YZn2Al2 (I4/mmm, tetragonal) | GGA-PBEsol | formation energy -0.43 eV atom⁻¹
La4PdAg3 (P4/mmm, tetragonal) | PET-OMat-S (machine-learned potential) | formation energy -0.38 eV atom⁻¹